Simulation summary

With r²SCAN+SOC, we obtain for a neutral interstitial nitrogen atom in Pt-Ag compound PtAg₇ (Fm-3m) (simulation box of 32 atoms) a density of electronic states g(E) within roughly 0.4 eV on either side of the Fermi level of 0.270 states/eV per atom. With r2SCAN, we obtain for the Mg-In-Ga compound MgIn₂Ga₂ (P4/mbm) a density of electronic states g(E) within roughly 0.4 eV on either side of the Fermi level of 0.417 states/eV per atom. With r2SCAN, we obtain for YMnSi (Pnma) a density of electronic states g(E) within roughly 0.4 eV on either side of the Fermi level of 0.630 states/eV per atom and a largest local spin magnetic moment μ_spin of 3.775 Bohr magnetons. With LAK, we obtain for a zirconium substitutional on platinum in L12 Pt₃Ti (Pm-3m) (x_Zr = 16.7%) a density of electronic states g(E) within roughly 0.4 eV on either side of the Fermi level of 0.759 states/eV per atom. Calculations on MgRuO4 (I41/a) with r2SCAN yield a density of electronic states g(E) within roughly 0.4 eV on either side of the Fermi level of 0.250 states/eV per atom, a spin polarisation in the vicinity of the Fermi level of 59.52 % and a largest local spin magnetic moment μ_spin of 1.090 Bohr magnetons. Calculations on a neutral Ti-on-Mo antisite (next to 5 S and 1 Se) in TiMoS2Se2 (Pm) (24-atom cell) with rVV10 yield a density of electronic states g(E) within roughly 0.4 eV on either side of the Fermi level of 0.467 states/eV per atom. Calculations on a neutral vacant zirconium site (4-fold site) in Mg-Zr-Rh compound MgZr₂Rh (P4mm) (simulation box of 32 atoms) with PBEsol yield a density of electronic states g(E) within roughly 0.4 eV on either side of the Fermi level of 0.736 states/eV per atom. With HSE06, we obtain for a neutral zinc-on-rhodium antisite (4-fold site) in La₂Rh₃ZnGe₄ (lanthanum rhodium zinc germanide) (P-4m2) (simulation box of 30 atoms) a density of electronic states g(E) within roughly 0.4 eV on either side of the Fermi level of 0.403 states/eV per atom.